| Compound | Symmetry | Case | Method | Remark | Result |
|---|---|---|---|---|---|
| AlGaPAs | P3m1, #156 | Ge_P, 1 in 9 | r2SCAN | - | unit-cell parameter a 3.936 Å; c-axis length 6.484 Å; avg. dopant–NN distance (4 neighbors) 2.419 Å; change in cell volume per atom 0.805 % |
| Be2HgZn3Te6 | Cm | Cl substituting for Te (site 6 of 6), 1 in 18 | HSE06 | doubtful | energy of substitution 1.3 eV |
| (010) Nb3Ag2Se6Te surface | Amm2, #38 | 10.2 Å film | optB88-vdW | - | vacuum work function 4.5 eV |
| (100) NiZnLaGe2 surface | I-4m2, #119 | 8.3 Å film | r2SCAN | - | γ_surf 1.3 J m-2 |
| (100) Cu3NiCo3 surface | I4mm, #107 | 3.7 Å film | r2SCAN | - | theoretical Eg 0.0 eV |
| RuNi3Sr2Ge4 | C222, #21 | - | HSE06 | - | average DOS within approximately ±0.4 eV of the Fermi level 0.378 states/eV per atom |
| (110) Ga4Co3Mn surface | P4/mmm, #123 | 7.9 Å film | PBEsol | - | average DOS within approximately ±0.2 eV of the Fermi level 0.801 states/eV per atom; electron spin polarization in an energy window around EF -5.79 %; maximum atom-resolved spin moment 3.109 μB |
| GaInSeS | Ima2, #46 | - | r2SCAN | - | volume per atom 25 Å³ per atom |
| Ba2CPNBr2 | Cm, #8 | - | PET-MAD-S 1.6 (machine-learned potential) | doubtful: it relaxed to a cell whose proportions differ from the given one's by over 8% | volume per atom 31 Å³ per atom |
| W3NbS7Se | Cm, #8 | neutral v_S (site 6 of 7), 24-atom cell | HSE06+D3(BJ) | - | average DOS within approximately ±0.4 eV of the Fermi level 0.119 states/eV per atom |
| BeCdSe2 | Pna21 | (100) surface, 16.8 Å film | TASK | - | electron affinity χ 2.8 eV |
| Li2TeI6 | - | neutral Li_Te in a sheet, 63-atom cell | PBEsol | - | vacuum work function 6.2 eV |